{"formula": "m-HfO2", "case": "Se substitutional on O, charge -1, spin 1/2, on the O site with 3 Hf at a mean 2.08 Å, about C1 symmetry, nucleus: Hf with 7 O at 2.04 to 2.26 Å, 6.71 Å from the atom with the most spin", "xc": "PBEsol on HSE06 geometries", "remark": "hardly checked against measurements for such a metal; the orbital term is left out, and may be large; the isotropic part lacks core polarization", "isotropic hyperfine coupling constant of ¹⁷⁷Hf [MHz]": 10.2, "¹⁷⁷Hf anisotropic hyperfine parameter b (A∥ = a + 2b) [MHz]": 0.15}